Calculated properties

Within PET-MAD corrected by r²SCAN+rVV10, by classical dynamics, SnPbSrF6 (P4/nmm, no. 129) is found to have an activation energy of F's diffusion in the perfect crystal, in dynamics under a potential corrected by DFT of 0.42 eV, a log10 of F's tracer diffusion coefficient (or its upper limit) at 800 K in the perfect crystal, in dynamics under a potential corrected by DFT of -5.33 cm²/s and a log ionic conductivity of F (or its upper limit) at 800 K in the perfect crystal of -0.07 log₁₀ of S/cm.